With RPBE-D3//r2SCAN+rVV10, we obtain for W(CO)6 on amorphous SiO2 with 4.1 Si-CH3 groups/nm² (intact molecule, surface coverage 0.69 nm^-2) (remark: not checked against measurements; one small patch, and a learned potential made the glass) an E_ads (negative for stable adsorption) of -0.58 eV.
Calculations on atomic H adsorbed on Si(100)-(2×1), with one OH and one H on each dimer, and every OH on the same side of the row (coverage 0.85 per nm²) with rev-vdW-DF2//r2SCAN+rVV10 (remark: not checked against measurements; a bond of the surface opens) yield an E_ads (negative for stable adsorption) of -1.33 eV and an E_ads (vs. ½ H2) of 1.10 eV.